compound & system & theory & remark & result \\
\hline
isolated slab with 8 metal-atom layers built from bulk P21/c Hf$_{0.5}$Zr$_{0.5}$O$_{2}$ in the (001) orientation & Hf and Zr in alternate planes, in-plane lattice relaxed, with areas as cut, bare & r2SCAN+rVV10 & not checked against measurements & average nearest-neighbour bond length in cation plane 1 starting from the higher-vacuum-level face 2.054 Å; average nearest-neighbour bond length in cation plane 2 starting from the higher-vacuum-level face 2.115 Å; average nearest-neighbour bond length in cation plane 3 starting from the higher-vacuum-level face 2.121 Å; average nearest-neighbour bond length in cation plane 4 starting from the higher-vacuum-level face 2.122 Å; average nearest-neighbour bond length in cation plane 5 starting from the higher-vacuum-level face 2.124 Å; average nearest-neighbour bond length in cation plane 6 starting from the higher-vacuum-level face 2.119 Å \\
isolated slab with 4 metal-atom layers built from bulk antipolar Pbca ZrO$_{2}$ in the (211) orientation & indexed on a 10.1 × 5.3 × 5.1 Å cell, bare & r2SCAN+rVV10 & not checked against measurements & mean bond length in cation plane 1 from each surface, averaged over both sides 2.126 Å; mean bond length in cation plane 2 from each surface, averaged over both sides 2.149 Å \\
isolated slab with 8 metal-atom layers built from bulk P21/c HfO$_{2}$ in the (010) orientation & bare & r2SCAN+rVV10 & not checked against measurements & mean bond length in cation plane 1 from each surface, averaged over both sides 2.078 Å; mean bond length in cation plane 2 from each surface, averaged over both sides 2.128 Å; mean bond length in cation plane 3 from each surface, averaged over both sides 2.121 Å; mean bond length in cation plane 4 from each surface, averaged over both sides 2.123 Å \\